TiSi [Pnma], Rh migration by the vacancy mechanism, on Si's site, paired with a vacancy of Si, axes b < c < a by PBEsol on r²SCAN geometries (remark: not checked against measurements; an upper bound; activation energies built on it missed their lab check) => migration barrier Em (∥ [010]) 2.13 eV, upper bound on the migration barrier for three-dimensional diffusion 2.90 eV, highest saddle-point energy for solute jumps, relative to the most stable solute–vacancy pair 1.61 eV
zinc blende AlN with Ga on 4.17% of the cation sites and Gd on 4.17% of the cation sites, stress-free, one quasi-random Al44Ga2Gd2N48 cell by r²SCAN+rVV10 (remark: not checked against measurements) => unit-cell edge length a 4.410 Å
gas-phase ion-pair formation e⁻ + P(NEtMe)2(OH) → P(NEtMe)(OH)⁻ + NEtMe⁺ (rearranged) + e⁻ by PBE0-D3(BJ)//ωB97X-D3(BJ) (remark: not checked against measurements) => minimum energy thermochemically required for the reaction at 0 K 7.73 eV
2H-MoS2 [P63/mmc], selenium-hydrogen pair (Se_S–H_i), 2H polytype, at the measured lattice, charge 0, C1 symmetry, atom: the defect's H, with 1 S as neighbours by r2SCAN => highest local vibrational mode (LVM) frequency with only this atom allowed to move 2054 cm-1, Einstein wavenumber along the intermediate principal axis (all other atoms fixed) 620 cm-1, Einstein wavenumber along the softest principal axis (all other atoms fixed) 532 cm-1
C [Fd-3m], Sn on C's site next to interstitial C, charge -2, Cs symmetry, local vibrational mode: the 3rd highest of 6 found about its light atoms, mostly of atoms other than the defect's C by r2SCAN (remark: the defect has a further local mode, which wasn't calculated) => harmonic frequency 1508 cm-1, wavenumber ν̃ in the harmonic approximation (C-13 replacing one C-12 atom 1.38 Å away from the defect's C) 1483 cm-1
TiTaN2 [I41/amd], O_i migration, on the way O takes a site of N and pushes that atom out, at the highest saddle for diffusion in three dimensions, O next to 2 Ti and 2 Ta and 2 N, host N displaced off the lattice sites by r2SCAN (remark: the real crystal is probably full of vacancies, unlike this ideal one) => d_min(O-Ti) 1.86 Å, d_min(O-Ta) 1.94 Å, d_min(O-N) 2.14 Å, distance from O to the nearest ideal N lattice site (vacant) 1.02 Å
cubic BAs, bismuth substitutional on boron, global-minimum configuration found for each charge state by HSEsol (remark: not checked against measurements) => relaxation volume in charge state +1 with the Fermi level at the valence band maximum 27.6 Å³, relaxation volume (charge state +1, electron reservoir at the CBM) 26.6 Å³, rate of change of the formation energy with equibiaxial tensile strain in (001), charge +1, Fermi level at the top of the valence band -391 meV/%, first derivative of the defect formation energy with respect to tensile strain, [110] uniaxial stress, q = +1, Fermi level pinned at the top of the valence band -191 meV/%
4H-SiC, oxygen-hydrogen pair (O_C–H_i), at the k site of the C sublattice, magnetization 1 μB (charge state 0) and 0 μB (charge state -1), metastable geometry in charge state 0 by HSE06 (remark: from an extrapolated curve; such values missed their lab check) => reorganisation energy λ for q = -1, starting at the q = 0 equilibrium geometry 0.80 eV
tris(silyl)amine on bare GaN(10-10), coverage 1.01 per nm², reacted: split into Si3NH7 (on N) and 2 × H (on Ga), 2 Si-H bonds opened by r²SCAN+rVV10 (remark: not checked against measurements; other products may be lower) => reactive adsorption energy relative to the gas-phase molecule (negative = exothermic) -5.30 eV
a C dangling bond (backed by three Si) with added NH2 near the interface of Al2O3 on 4H-SiC(0001), 1.1 Å into the 4H-SiC from interface 2, the C face, (000-1), of 4H-SiC against Al2O3 by r2SCAN (remark: one site in one model; the site was built around H, so may be tight; a lower structure may be missing; the passivant also bonds to other atoms; its depth differs with its charge; not checked against measurements) => passivation reaction energy (negative if exothermic) exchanging atoms with N2 molecules and H2 molecules (Fermi level at mid-gap of 4H-SiC) -0.10 eV, passivation energy using NH3, liberating 1/2 H2, negative when exothermic, with EF at gap centre of 4H-SiC 0.89 eV
HfSiO4 [I41/amd], boron-yttrium pair (B_Si–Y_Hf), charge 0, Cs symmetry, local vibrational mode: the highest of 3 by PBEsol at r²SCAN's lattice (remark: its lab check passed, but had no case like this) => harmonic frequency 1204 cm-1
polar orthorhombic (Pca21) HfO2 with N on 3.12% of the anion sites and compensating vacancies on 1.56% of the O sites, clamped to the polar phase's (001) plane at -2% biaxial strain, in its own lowest orientation, Hf32O61N2 cell by r²SCAN+rVV10 => average Bader charge of Hf 2.71 e, average Bader charge of O -1.37 e, average Bader charge of N -1.74 e
pristine Cu(100), ordered monolayer of the sulfonic acid C10H5F17O3S (R-SO3H → RSO3* + ½ H2, R = 1H,1H,2H,2H-perfluorodecyl), 3.16 molecules/nm², 1 per cell by rev-vdW-DF2 (remark: this kind of calculation missed its lab check) => adlayer thickness from the outermost atom of the uncoated surface to that of the adsorbates, disregarding hydrogen 13.8 Å
polar orthorhombic (Pca21) HfO2 with Sc on 3.12% of the cation sites and V on 3.12% of the cation sites, stress-free, one quasi-random Hf30ScVO64 cell by r²SCAN+rVV10 (remark: not checked against measurements) => K_VRH 205 GPa, shear modulus (Voigt–Reuss–Hill average) 112 GPa
alpha-Al2O3 [R-3c], interstitial molybdenum atom, spin-polarized, total moment 1 μB at charge state -1 and 0 μB at charge state -2 by DD-r²SCAN (remark: one charge is never the lowest (negative U); such values missed their lab check) => emission FWHM at 0 K for electron capture in charge state -1 0.70 eV, PL FWHM (0 K, hole capture, initial charge -2) 0.70 eV
reaction Hf(NH3)CpCl3* → Hf(NH2)CpCl3* + H* on Hf/N-terminated HfN(100) by rev-vdW-DF2 (remark: this method puts whole depositions too far uphill; an adsorbate's ring lies on the surface, and has nearly left its metal) => reaction energy E_rxn, non-interacting separate adsorbates -0.60 eV
gaseous Rh(CH3CH(CH3)O)F5 by PW6B95-D3(BJ)//ωB97X-D3(BJ) (remark: spin-contaminated; a ground state's spin is unsure; a species has a lower, rearranged form) => energy of the quartet relative to the doublet -0.2 kJ/mol
α-cristobalite SiO2(101) with 4.9 single silanols per nm², surface O atom (bonded to Si, and to Fe of the adsorbate; accepting an H bond from O; 0.5 Å below the adsorbate-free surface's top heavy atom) beside the adsorbed product of the step O-Fe(C5H5)* + O3 → O-Fe(C5H5O3)* (earlier: FeCp2 binds at O-H and loses Cp as CpH), coverage 0.61 per nm² by r²SCAN ΔSCF on r²SCAN+rVV10 geometries (remark: its lab check passed, but had no case like this; the product may have lower forms; less sure, as electrons probably drifted into a level that the hole pulls down) => O 1s BE (vs. E_vac of the adsorbate-free surface, one-point calibration to experiment) 536.19 eV, binding energy offset of the oxygen 1s photoemission peak from the substrate's own peak -1.78 eV, relaxation contribution to the O 1s chemical shift with respect to the substrate peak -0.76 eV
gaseous TeH(iPr), name: hydrido(isopropyl)tellurium by binary-encounter-Bethe (BEB) theory on G0W0 levels//ωB97X-D3(BJ) (remark: not checked against measurements) => electron impact energy at maximum σ_ion 62 eV
amorphous HfO2 on amorphous InGaZnO4, added Si atom (bonded to 4 O at 1.59 to 1.67 Å; 3.4 Å into the amorphous InGaZnO4 from the interface) at Si on Ga's site with added H (charge +2; 2.6 Å into the amorphous InGaZnO4 from the interface) in a stack by PBEsol ΔSCF on HSE06 geometries (remark: atoms' shifts narrowly missed their lab check; one small model of the interface; includes a wider rearrangement of the stack) => Si 2p core-level binding energy referenced to the a-InGaZnO4 VBM (calibrated against one experimental line) 100.76 eV
C54-type TiSi2(001), clean and reconstructed, after O adsorption at 3.8 nm⁻², simulation cell with a 1.57 nm² cross-section parallel to the surface by r²SCAN+rVV10 (remark: a rebuilt layer, which a real surface needn't reach; from a provisional projection) => average ICOHP of intact back bonds to Si and Ti before modification, for surface Ti that bonds to 1 added O -1.73 eV, mean ICOHP of the retained back-bonds between surface Ti bound to 1 newly introduced O and its Si and Ti neighbours, following modification -1.66 eV
wurtzite Al0.75Sc0.25N:O with 6.25% anion-site substitution and 2.08% of cation sites vacant for charge compensation, +1% biaxially strained (0001) film, disorder represented by a single Al35Sc12N45O3 SQS, concerted polarization flip through the flat-layered hexagonal structure by r2SCAN (remark: the same calculation in r2SCAN+rVV10 missed its lab check; real films switch at far lower fields) => Ec (intrinsic, max. path slope, forward) 24.6 MV/cm, ideal coercive field from the steepest point of the switching energy profile, backward 22.8 MV/cm
surface reaction CH3CH2I_ads → C2H5_ads + I_ads on Ru(0001) with 4.9 × 10¹⁴ cm⁻² of preadsorbed I, 1.02 nm² of surface per periodic cell by harmonic transition-state theory on rev-vdW-DF2 (remark: this method missed its lab check on clean surfaces' barriers; any barrier to entering the layer is left out; further bonds break past the saddle) => log10 of the probability of reaction per impinging gas molecule at 300 °C, provided the layer does not block it -0.2
amorphous In-Ga-O with In:Ga = 1:5, O atom (bonded to 1 In and 2 Ga; 3.88 Å from the defect) at an O vacancy holding one H (charge -1; as H on metal; the missing O was bonded to 1 In and 2 Ga; nearest metals Ga at 1.7 Å, In at 1.8 Å, Ga at 2.2 Å, Ga at 3.2 Å and Ga at 3.3 Å) by r2SCAN (remark: not checked against measurements; a learned potential made the glass; metals trap two of the electrons, and in HSE06 such forms are almost never as stable as charge +1; without the cell's charged background, about 0.2 eV higher per unit of positive charge; with the core hole its sign may differ) => initial-state O 1s binding energy relative to the average for oxygen in the defect-free film 0.12 eV, initial-state chemical shift of the O 1s XPS binding energy from the same atom's defect-free value -0.01 eV